First-principles data

r2SCAN run on Cl occupying Mo sites at the coincidence-lattice interface of tetragonal MoSi2(110) against N-terminated TaN(0001) (WC structure), most stable site, one solute atom per 0.71 nm², matched at 4:9 surface cells, rotated by 0.1°, TaN strained by 2.8% and 2.5% (remark: an idealized interface, with no sites tried inside the TaN) finished: closest Cl-Si separation at the solute atom = 2.21 Å, closest Cl-Mo separation at the solute atom = 2.35 Å, closest Cl-N separation at the solute atom = 2.42 Å, Q_Bader(Cl solute) = -0.72 e, Cl solute Voronoi volume = 15.4 Å³